DFT results

Calculations on gaseous CoO(OH) (name: hydroxooxocobalt) with ωB97X-D3(BJ) yield a shortest center-to-ligand Co-O distance of 1.622 Å, a longest Co(center)–O(ligand) distance of 1.778 Å and a ∠O–Co–O of 178 °.